- CHCCHCHC* decomposition to CHCCH* and CHC* over the N-terminated (10-11) facet of epsilon-TaN: rev-vdW-DF2 (remark: the barrier may be far too high, as the path may not begin at the reactant's lowest pose) ν‡ (magnitude of the imaginary frequency, fixed slab) 250 cm-1, net Bader charge of the adsorbate at the transition state -2.27 e, ZPE correction to E<sub>a</sub>,fwd -0.11 eV